TiRh2Al3, (110) film, about 8 Å thick (on the ordered crystal's own axes) | DFT (PBEsol) | density of electronic states g(E) within roughly 0.2 eV on either side of the Fermi level: 0.657 states/eV per atom
copper platinum fluoride CuPtF$_{6}$ [R$\bar{3}$, #148], (10$\bar{1}$0) face, 5.8 Å film | DFT (PBEsol) | density of electronic states g(E) within roughly 0.2 eV on either side of the Fermi level: 0.506 states/eV per atom | spin polarisation of the electronic states near the Fermi level: -58.50 % | maximum local spin moment: 0.658 μ_B
LaPd4In2 [I4/mmm] | OFR2 | density of electronic states g(E) within roughly 0.2 eV on either side of the Fermi level: 0.465 states/eV per atom
ScYAsTe(11$\bar{2}$0) surface [R3m, #160], 6.0 Å film | r2SCAN+D3(BJ)-ATM | density of electronic states g(E) within roughly 0.2 eV on either side of the Fermi level: 0.571 states/eV per atom
Ag [Fm-3m], (311) surface, 4.9 Å film | SCC-DFTB (tight binding) | density of electronic states g(E) within roughly 0.2 eV on either side of the Fermi level: 0.320 states/eV per atom
lanthanum iridium germanide LaIr$_{4}$Ge$_{6}$, (001) film, about 9 Å thick (on the ordered crystal's own axes), with Sn for the outermost Ge | rev-vdW-DF2 | density of electronic states g(E) within roughly 0.2 eV on either side of the Fermi level: 0.551 states/eV per atom
hafnium palladium germanide Hf$_{2}$PdGe$_{2}$ [P4/mbm, #127], (100) face, 13.1 Å film | r2SCAN+SOC | density of electronic states g(E) within roughly 0.2 eV on either side of the Fermi level: 0.495 states/eV per atom
HfZrCuSi4 [Cmcm], (001) surface, 9.1 Å film | HISS | density of electronic states g(E) within roughly 0.2 eV on either side of the Fermi level: 0.331 states/eV per atom